Formula, Space group, Functional, Result
Ba3CuGa3, "C2/m, no. 12", r²SCAN, net moment 0.0 μB per atom
Pd4AuTe, "Cmmm, no. 65", r²SCAN, permittivity at 633 nm (ε1) -7.1; permittivity at 633 nm (ε2) 21
Tl2In3GaI6, "C2/m, no. 12", r²SCAN+rVV10, "electrons per atom (filled shells, Tl 6s) 2.0; band centre from the valence band top (filled shells, Tl 6s) -4.87 eV; electrons per atom (filled shells, Tl 6p) 1.0; electrons per atom (filled shells, In 5s) 1.9; band centre from the valence band top (filled shells, In 5s) -3.17 eV; electrons per atom (filled shells, In 5p) 1.0"
Na3US4, Cmmm, r²SCAN, net moment 0.0 μB per atom